DFT results

r2SCAN with HSE06 band edges run on alpha-Si₃N₄ (#159), Pt at an interstitial site (Ptᵢ) (remark: a lower state may be missing; a further charge may be stable) finished: highest stable charge state = 2 e
DFT-HSE06 run on orthorhombic Ta₃N₅, Li at an interstitial site (Liᵢ) (remark: a lower state may be missing; this method missed its lab check) finished: highest stable charge state = 1 e, q_min (lowest stable charge state) = 0.00 e
DFT-HSE06 run on rhombohedral ZnInGaO₄ (#160), substitutional Pt on the In site (Pt_In) (remark: a lower state may be missing; a further charge may be stable) finished: highest stable charge state = 1 e, q_min (lowest stable charge state) = 0.00 e
DD-RSH-CAM run on bixbyite In₂O₃ (#206), H at an interstitial site (Hᵢ) (remark: a lower state may be missing; this method missed its lab check) finished: highest stable charge state = 1 e, q_min (lowest stable charge state) = 0.00 e
DD-RSH-CAM run on 2H-WSe2 (P63/mmc), interstitial P (remark: a lower state may be missing; this method missed its lab check) finished: highest stable charge state = 0.00 e, q_min (lowest stable charge state) = -1 e
DFT-HSE06 run on tetragonal ordered Ge₀.₂₅Si₀.₇₅ (#115), substitutional Mo on the Si site (Mo_Si), an ordered alloy, on the 1c site with 4 Si neighbours at a mean 2.36 Å (remark: a charge may not be stable; this method missed its lab check) finished: highest stable charge state = 0.00 e, q_min (lowest stable charge state) = -1 e
DFT-HSE06 run on tetragonal PbTiO₃, substitutional N on the O site (N_O), on the 2c site with 2 Ti neighbours at a mean 1.97 Å (remark: not checked against measurements) finished: highest stable charge state = 3 e, q_min (lowest stable charge state) = -1 e
DFT-HSE06 run on hexagonal La₂O₃ (#164), substitutional Nb on the La site (Nb_La) (remark: a further charge may be stable) finished: highest stable charge state = 2 e
r2SCAN+rVV10 with HSE06 band edges run on h-BN, substitutional Ba on the B site (Ba_B) (remark: this method missed its lab check) finished: highest stable charge state = 1 e, q_min (lowest stable charge state) = -1 e
DFT-HSE06 run on rhombohedral BaTiO₃ (#160), substitutional Al on the Ti site (Al_Ti) (remark: not checked against measurements) finished: highest stable charge state = 1 e, q_min (lowest stable charge state) = -1 e
DFT-HSE06 run on B-Nb2O5 (C2/c), W on Nb's site (remark: a lower state may be missing; a further charge may be stable) finished: highest stable charge state = 1 e
DD-RSH-CAM run on alpha-CaF₂, N at an interstitial site (Nᵢ) (remark: a lower state may be missing; a further charge may be stable; the carriers may be the host's own; a charge may not be stable; this method missed its lab check) finished: highest stable charge state = 3 e
DFT-HSE06 run on monoclinic ZrO₂, substitutional Pd on the Zr site (Pd_Zr) (remark: a further charge may be stable) finished: highest stable charge state = 0.00 e, q_min (lowest stable charge state) = -4 e
DD-RSH-CAM run on α-As₂Te₃ (#12), substitutional P on the Te site (P_Te), on the 4i site with 3 As neighbours at a mean 2.80 Å (remark: this method missed its lab check) finished: highest stable charge state = 0.00 e, q_min (lowest stable charge state) = -1 e
DFT-HSE06 run on single Al adatom on a freestanding 1T-PtS₂ monolayer finished: most positive stable charge state = 1 e, q_min (stable charge states) = -1 e
DFT-HSE06 run on cubic ordered InAs₀.₂₅P₀.₇₅ (#215), Cu at an interstitial site (Cuᵢ), an ordered alloy (remark: a lower state may be missing; this method missed its lab check) finished: highest stable charge state = 1 e, q_min (lowest stable charge state) = 0.00 e